DFT results

Compound & Symmetry & Method & States at the Fermi level [per eV per atom] \\
\hline
orthorhombic ZrTe$_{5}$ & Cmcm & r2SCAN+rVV10 & 0.025 \\
hexagonal LaAu$_{2}$ & P6/mmm & r²SCAN & 0.72 \\